Calculations on ordered Rb0.25K0.25Na0.5I in P2/m with r²SCAN+rVV10 yield a m* of holes at 6° from the normal to (100) of 2.5 mₑ, a hole mass along the b-axis of 2.5 mₑ and an effective hole mass along a direction tilted 6° from the c axis of 2.6 mₑ.

Calculations on YAg(SO4)2 in R-3 with DFT-r2SCAN yield a hole effective mass in the ab plane of 8.4 mₑ and a hole effective mass along [001] of 18 mₑ.

Calculations on CsKMnCl4 in P21/m with r²SCAN+U+rVV10 yield a hole mass along the b-axis of 0.70 mₑ and an a-axis hole mass mh,a of 20 mₑ.

Calculations on Na3TiV3O8 in C2/m with r²SCAN+U yield a m* of holes at 5° from the a-axis of 1.4 mₑ, a hole mass along the b-axis of 3.6 mₑ and a m* of holes at 5° from the normal to (001) of 16 mₑ.